[HSE] Sn4ZrHf2Au4 (I-42m), neutral Au interstitial (Au_i), pure-element reservoirs, 33-atom supercell (remark: doubtful: it includes the strain energy of another functional's geometry): formation energy = 0.54 eV
[GGA-PBEsol] AlPd5Ta (P4/mmm), neutral interstitial He (He_i), pure-element reservoirs, 28-atom supercell: formation energy = 2.08 eV
[r2SCAN+SOC] Ti3HfC2 (P63/mmc), neutral Hf vacancy (V_Hf), pure-element reservoirs, 48-atom supercell (remark: doubtful: it includes the strain energy of another functional's geometry): formation energy = 2.63 eV
[TM] Ti5Si3N (P63/mcm), neutral O interstitial, 36-atom cell, from the pure elements (remark: doubtful: it includes the strain energy of another functional's geometry): formation energy = -1.88 eV